DFT-r2SCAN predicts that Li2NbVF6 in R3 (+1.12% shear strain between [0001] and [11-20]) (remark: doubtful) has a me* of 5.57 m₀.